{"compound": "Cu self-diffusion along the coincidence interface of Cu(111) with Ti(0001)", "system": "4:3 surface unit cells, twist angle 30°, in-plane strain in Ti of -0.6% and -0.6%", "method": "RPBE", "remark": "the same calculation in r2SCAN missed its lab check; an idealized interface; metastable, as the host can rebuild around the defect", "total activation energy for diffusion along [-101] [eV]": 1.18, "total activation energy for diffusion along [1-21] [eV]": 1.18}
{"compound": "TiO2 in the rutile structure with Ga on 2 of the Ti sites and 1 O site left vacant in 8 formula units", "system": "most stable configuration found, (101)-oriented film pseudomorphic on MoO2, P1 symmetry, axes of the ideal rutile cell", "method": "DFT-PBEsol", "remark": "the same calculation in r2SCAN+rVV10 missed its lab check; for one orientation of the dopants; r2SCAN+rVV10 missed a lab check of how strain shifts anatase's soft mode; undoped rutile TiO2 comes out much too soft", "soft phonon frequency for polarization along a [cm^-1]": 85, "soft-mode frequency along the b axis [cm^-1]": 71, "soft-mode frequency ω_s in the c direction [cm^-1]": 125, "fractional soft-mode contribution to ε_ion along a": 0.14, "ratio of the soft-mode dielectric strength to the ionic permittivity along b": 0.34, "proportion of the ionic dielectric response along c arising from the soft phonon": 0.33}